When Cs7O (P-6m2) (after r2SCAN structural relaxation) is calculated with LAK + Boltzmann transport with a constant relaxation time (remark: the same calculation in r2SCAN missed its lab check on Hall coefficients for a constant mean free path), the initial slope dρ_H/dB of the ordinary Hall resistivity for B ∥ a at 295 K (negative if electron-like) is -28.6 ×10⁻¹⁰ m³/C, the normal Hall coefficient at 295 K in a weak magnetic field parallel to c (negative for n-type conduction) is -9.96 ×10⁻¹⁰ m³/C and the ordinary R_H at 295 K (low-field limit, directional average, negative if electron-like) is -22.4 ×10⁻¹⁰ m³/C.
We ran ωB97M-V//r²SCAN+rVV10 on the reaction O-H* + Hf(NEtMe)4 → O-Hf(NEtMe)3* + HNEtMe (first ligand exchange) on α-cristobalite SiO2(101) with 4.9 single Si-OH groups per nm² (A = 1.63 nm² per surface cell) (remark: not checked against measurements) and found that its adsorption energy before reaction (negative if bound) is -1.16 eV and its reaction energy ΔE, separated reactants → separated products, at the most favorable site found is -2.09 eV.
We ran r²SCAN+rVV10 on a Pca2_1 Hf0.5Zr0.5O2 (101) slab in vacuum (8 cation layers) (polar axis along c, alternating Hf and Zr planes, 1 OH⁻ adsorbed on the positive surface and 1 H⁺ on the negative surface per 37 Å² cell) (remark: not checked against measurements; sensitive to the arrangement of H; the k-mesh can miss a band edge) and found that its bulk-referenced electron affinity (positive polarization face) is 1.78 eV and its bulk-referenced electron affinity (negative polarization face) is 1.63 eV.
We ran LC-ωPBE-D3(BJ)/SMD//B3LYP-D4 with no outer waters on the aqueous conversion of [Ce(OH)(H2O)7]²⁺ (dodecahedral, doublet) to [Ce(OH)(H2O)5]²⁺ (octahedral, doublet) (balanced by liquid water) (remark: not checked against measurements) and found that its standard-state Gibbs free energy change (25 °C) is -2.2 kJ/mol.
We ran B2GP-PLYP-D3(BJ)//ωB97X-D3(BJ) on the gas-phase dissociative electron attachment e⁻ + Hf(MeCp)(NMe2)2 → Hf(MeCp)(NMe2)⁻ + NMe2 (remark: not checked against measurements; spin-contaminated) and found that its thermochemical threshold at 0 K is 3.75 eV.
We ran DFT-PBEsol on wurtzite-type AlN with scandium substituted on 37.5% of the cation sites (cell relaxed to zero stress, single Al30Sc18N48 SQS, all units switched together via the layered hexagonal phase) (remark: not checked against measurements; probably an upper bound) and found that its polarization switching barrier is 36.5 meV per formula unit.
We ran DFT-r2SCAN on a Si_3≡Si• defect near the interface of the HfO2/SiO2/Si(001) stack (0.7 Å deep in Si, interface 4, bottom Si(001)/SiO2 interface) (remark: one site in one model; one charge is only metastable; a lower electronic state wasn't relaxed; the same calculation in HSE06 failed its lab check) and found that its thermodynamic charge-state transition energy (+1/0) from the top of the silicon valence band is -0.21 eV.
When the reaction W((CH3)3CN)2(N(CH3)2)2(g) + H2(g) → W(s) + 2 CH3C(CH2)CH3(g) + 2 CH3NCH2(g) + 2 NH3(g) is calculated with ωB97M-V with measured sublimation enthalpies (remark: this method missed its lab check), the enthalpy of reaction at 298 K is 1.65 eV.
When the V_Al–B complex in RhAl (Pm-3m) (B with 4 Rh and 1 Al neighbors, incl. vacancy formation, μ_B from B2H6 with H2 released, μ_Al from pure Al) is calculated with r²SCAN+rVV10 on rescaled r²SCAN geometries (remark: not checked against measurements), the dissolution energy neglecting zero-point vibrations is 3.28 eV and the energy of solution corrected for zero-point vibrations using r2SCAN frequencies is 2.90 eV.
When monoclinic (P21/c) ZrO2 with Si on 12.5% of the cation sites, with the dopants filling adjacent cation planes in turn, normal to the polar phase's a axis (stress-free, Zr28Si4O64 cell) is calculated with HSE06 on r²SCAN+rVV10 geometries (remark: not checked against measurements), the energy relative to the polar orthorhombic Pca2_1 phase is -45.3 meV per formula unit.
When wurtzite-type GaN with scandium substituted on 50% of the cation sites (single-domain (0001) epitaxial film, +2% biaxial strain, alloy modeled by one Ga24Sc24N48 SQS) is calculated with DFT-r2SCAN (remark: not checked against measurements), the elastic stiffness C11 is 254 GPa, the elastic stiffness C12 is 140 GPa, the elastic stiffness C13 is 123 GPa, the elastic stiffness C33 is 125 GPa and the elastic stiffness C44 is 96 GPa.
When the gas-phase reaction SiCl3(iPr-amd) → SiCl3 + iPr-amd (iPr-amd: N,N'-diisopropylacetamidinato) is calculated with ωB97M(2)//PBE0-D3(BJ) (remark: not checked against measurements), the enthalpy of bond dissociation at 298 K is 425.8 kJ/mol.
When the H-decorated 52.2° Σ75 (3 -4 0)/(2 -11 10) asymmetric GB of CsCl-structured RuAl (lowest configuration found in the search, areal density 3.0 solute atoms/nm²) is calculated with r²SCAN + Landauer transport (remark: this method missed its lab check on pure metals' clean boundaries; a lower structure may exist), the RA_doped − RA_clean is 0.105 fΩ m², the areal resistance is 1.45 fΩ m², the mean electron reflection probability for incidence from the (3 -4 0) grain is 66.2 %, the mean electron reflection probability for incidence from the (2 -11 10) grain is 66.3 % and the Landauer conductance per unit area is 0.4585 ×10¹⁵ S/m².
When a Pca2_1 HfO2 (001) slab in vacuum (6 cation layers) (polar axis c, with 2 × (O added as a peroxide) on each face per 26 Å² cell, faces named by its polarization as cut) is calculated with r²SCAN+rVV10 (remark: not checked against measurements; the film left that phase as it relaxed, and what it became depends on the search), the effective coordination number in cation layer 1, counted from the positively polarized surface is 6.6, the effective coordination number in cation layer 2, counted from the positively polarized surface is 6.5, the effective coordination number in cation layer 3, counted from the positively polarized surface is 6.6, the effective coordination number in cation layer 4, counted from the positively polarized surface is 6.6, the effective coordination number in cation layer 5, counted from the positively polarized surface is 6.5 and the effective coordination number in cation layer 6, counted from the positively polarized surface is 6.6.
We ran harmonic transition-state theory on r²SCAN+rVV10//rev-vdW-DF2 on the surface reaction IrHCl2(ads) + H(ads) → IrCl2(ads) + H2(ads) on Ir(111) (remark: the same calculation in rev-vdW-DF2 missed its lab check on barriers; a bond is so stretched that an adsorbate may be little more than its pieces; only an estimate, as no saddle converged) and found that its log10 k_b (s⁻¹ per site, unit coverages) at 300 °C is 8.6.
We ran RPBE on r²SCAN geometries on the Ni_i defect in Ti2N (P42/mnm) (remark: not checked against measurements) and found that its solution energy of Ni relative to bulk Ni is 2.48 eV.
When an N atom (bonded to 2 H, and to Ti of the surface) of intact adsorbed NH2 on TiN(111) covered by 2/3 ML O + 1/3 ML OH, both on the N sites that continue the bulk lattice (surface coverage 1.08 nm⁻²) is calculated with r²SCAN ΔSCF on r²SCAN+rVV10 geometries (remark: not checked against measurements; an idealized termination; at best metastable, as a reacted form is lower; a bond of the surface opens; the hole is probably overscreened in this small cell), the ΔE_B(N 1s) relative to N bound to 3 H in NH3(g), with the adsorbate-free work function φ added to the Fermi-referenced E_B is -3.11 eV and the relaxation contribution to the N 1s chemical shift relative to N bonded to 3 H in the free NH3 molecule, after addition of the adsorbate-free substrate's work function is -3.66 eV.
When the C_B defect in h-BN is calculated with DFT-HSE06 (remark: this method missed its lab check on levels), the zero-phonon line for hole capture in charge state 0 is 3.51 eV, the Franck–Condon shift for hole capture at charge 0 is 0.43 eV, the ⟨ħω⟩ (h⁺ capture, initial q = 0) is 168 meV, the lower bound on the Huang–Rhys factor S for hole capture in charge state 0 is 2.6, the classical energy barrier for hole capture by multiphonon emission at charge 0 is 5.48 eV and the luminescence peak if a centre of charge 0 captures a hole radiatively is 3.08 eV.
When the dissociation step cyclo[CH(SiI2)CHCHCHCH]_ads → Cp_ads + SiI2_ads on a tetragonal MoSi2(112) slab terminated by Si is calculated with harmonic transition-state theory on r²SCAN+rVV10//rev-vdW-DF2 (remark: the same calculation in rev-vdW-DF2 missed its lab check on barriers; the surface itself rearranges), the log10 of the rate constant of the forward reaction in s⁻¹ at 200 °C is 0.6, the log10 of the rate constant of the forward reaction in s⁻¹ at 300 °C is 2.9 and the log10 of the rate constant of the forward reaction in s⁻¹ at 400 °C is 4.6.
When an O atom (bonded to 1 In and 2 Ga; to 1 In and 3 Ga without the defect; 3.58 Å from the defect) at interstitial H (charge -1; as a hydroxyl; nearest metals In at 2.6 Å, Ga at 2.6 Å, In at 2.6 Å, Ga at 2.9 Å and Ga at 3.3 Å) in amorphous In-Ga-Zn oxide (In:Ga:Zn = 1:2:1) is calculated with LAK on r²SCAN geometries (remark: such values missed their lab check; a learned potential made the glass; metals trap two of the electrons, and in HSE06 such forms are almost never as stable as charge +1; includes a lasting rearrangement of the glass; the sign means little, as η is near 1), the NQCC C_Q for ¹⁷O is -4.72 MHz.
We ran r²SCAN+rVV10 on the removal of one surface atom as AlCl3(g) on Cl adsorbed on clean NiAl(110), coverage 17.3 nm⁻² (surface area of 0.92 nm² per cell) (remark: not checked against measurements; a rebuilt layer, which a real surface needn't reach; an upper bound; r2SCAN+rVV10's magnetism here may be an artefact) and found that its lowest-energy removal cost among the sites examined, any ligands taken off the surface is 0.87 eV.
We ran optB88-vdW on rev-vdW-DF2 geometries on an ordered monolayer of the thiol C12H23F3S (R-SH → RS* + ½ H2, R = 12,12,12-trifluorododecyl) on clean Ru(0001) single-crystal surface (4.54 molecules/nm², 2 per cell) (remark: this kind of calculation missed its lab check; such changes were mostly too negative; noisy by about 0.05 eV) and found that its work function change upon coating is 0.26 eV.
We ran RPBE//r²SCAN+rVV10 on the etch step (*Si)CF3 → *SiF + CF2(g) (CF2 leaving; once the site has reacted with 2 F2; C in place of the reacting Si atom) on fluorine-passivated Si(100)-2×1 surface with one fluorine atom on each dimer atom (simulation cell of 1.18 nm²) (remark: r2SCAN+rVV10 missed its lab check on desorption; may include the relief of strain in an etched pit; other bonds change too) and found that its net energy change of the reaction ending in isolated products is 0.38 eV and its energy required to desorb the volatile reaction product is -0.18 eV.
When the initial uptake of tricarbonyl(trimethylenemethane)ruthenium after the inhibitor benzotriazole (100 Pa; a layer with a one-molecule gap in each cell wherever it stays) on Ru(0001) (bare) versus SiOCH, represented by methylated amorphous SiO2 with 2.8 Si–CH3 and 1.4 OH per nm² (10 Pa precursor partial pressure) is calculated with transition-state theory on r²SCAN+rVV10 (no better than guessing on published processes) (remark: this method missed its lab check on sticking probabilities; first steps on ideal surfaces, not a film's selectivity; one patch of a glass that a learned potential made; the limits are for a further step that takes 1 s or no time; the slab may have a lower form; this approach missed its lab check on selectivity; uptake on Ru(0001) may be too high; uptake on SiOCH may be too low), the lower limit of log10 r_uptake(Ru(0001)) − log10 r_uptake(SiOCH) at 250 °C is 9.7, the lower limit of log10 r_uptake(Ru(0001)) − log10 r_uptake(SiOCH) at 350 °C is 8.9, the upper bound on log10 of the uptake-rate ratio, Ru(0001) to SiOCH, at 250 °C is 11.1 and the upper bound on log10 of the uptake-rate ratio, Ru(0001) to SiOCH, at 350 °C is 12.2.
We ran DFT-r2SCAN on a Zn atom (neighbours O at 1.94, 1.97, 1.97 and 2.03 Å; nearest metal Zn at 2.74 Å; 4.12 Å from the defect) at an O vacancy (charge +1; the missing O was bonded to 1 In and 2 Ga; nearest metals Ga at 1.8 Å, In at 2.3 Å, Ga at 2.6 Å, Ga at 3.4 Å and Ga at 3.8 Å) in amorphous In-Ga-Zn-O (In:Ga:Zn = 2:3:1) (remark: a learned potential made the glass; this form is never the stable one in HSE06) and found that its N_s↑ − N_s↓ in the atom's PAW sphere is 0.007 electrons, its l = 1 projected spin population in the atom's PAW augmentation sphere is 0.005 electrons and its local d spin magnetization in the PAW sphere is 0.000 electrons.
We ran DFT-r2SCAN on polar orthorhombic (Pca21) Hf0.5Zr0.5O2 with Ti on 12.5% of the cation sites ((111) film at 0% biaxial strain, one quasi-random Hf14Zr14Ti4O64 cell, single domain, axis 1 the long one and 3 along the polarization as counted from fluorite) (remark: not checked against measurements) and found that its effective piezoelectric coefficient d33,f of a clamped film along the film normal is -5.20 pm/V.
When a Zn atom (bonded to 4 O at 1.93 to 2.01 Å) in amorphous Ga-Zn oxide (Ga:Zn = 1:1) (defect-free, quenched sample 2) is calculated with HSE06 on r²SCAN geometries (remark: such values missed their lab check; a learned potential made the glass), the C_Q(⁶⁷Zn) is -14.5 MHz.
We ran PBE0-D3(BJ)//ωB97X-D3(BJ) on the product complex of the gas-phase protolysis Rh(cod)Cp + HI → Rh(cod)I + CpH (singlet; cod: 1,5-cyclooctadiene) (remark: not checked against measurements) and found that its enthalpy at 298 K with respect to the infinitely separated reactants is -39.8 kJ/mol.
We ran harmonic transition-state theory on rev-vdW-DF2 on the surface reaction CH2CHO(ads) + O(ads) → CHCHO(ads) + OH(ads) on Mo(321) (remark: this method missed its lab check on barriers) and found that its log10 of the forward rate constant in s⁻¹ at 200 °C, per site at unit coverages is -0.6, its log10 of the forward rate constant in s⁻¹ at 300 °C, per site at unit coverages is 1.8, its log10 of the forward rate constant in s⁻¹ at 400 °C, per site at unit coverages is 3.5 and its log10 k_b (s⁻¹ per site, unit coverages) at 300 °C is 4.1.
When single Nb atom on free-standing graphene with a six-atom vacancy (one ring removed) whose 6 edge atoms are each terminated by one H is calculated with rev-vdW-DF2 on r²SCAN+rVV10 geometries (remark: not checked against measurements; the highest hop lies on one face, not in the crossing; assumes that the spin changes freely), the penetration barrier through the sheet from the landing site is 0.97 eV.
We ran ωB97M-V//ωB97X-D3(BJ) on the gas-phase dissociation Mn(MeCp)(CO)3⁺ → Mn(MeCp)(CO)2 + CO⁺ (remark: not checked against measurements; the double hybrid and the other functionals disagree; a ground state's spin is unsure) and found that its ΔE_diss(0 K) is 8.80 eV.
We ran PW6B95-D3(BJ)//ωB97X-D3(BJ) on the gas-phase protolysis IrCl3 + CH3OH → Ir(CH3O)Cl2 + HCl (remark: the same calculation in ωB97M-V missed its lab check on transition metals' reaction enthalpies; a ground state's spin is unsure; strong spin-orbit coupling is left out) and found that its enthalpy of reaction at 298 K is 23.0 kJ/mol.